Calculated properties

crystal  space group  functional  remark  net magnetic moment [μB/atom]
TiTa2Ni2C3  I4/mmm  r²SCAN  -  0.00
triclinic chromium(II,III) fluoride  P$\bar{1}$, no. 2  r²SCAN  -  1.00
NaTl2YCl6  R-3  r2SCAN+rVV10  -  0.00
tetragonal Ni$_2$Te  P4/nmm, no. 129  r2SCAN+rVV10  -  0.00
monoclinic Li$_2$V$_3$O$_7$  C2/m, no. 12  r2SCAN+U  -  0.00
B19 TiPt  Pmma  r²SCAN  the magnetic order is undecided  0.00
hexagonal Sc$_3$Pt$_3$BeSi$_2$  P$\bar{6}$2m, no. 189  r²SCAN  -  0.00
TlCr2SbO6  R-3  r2SCAN+rVV10  -  0.00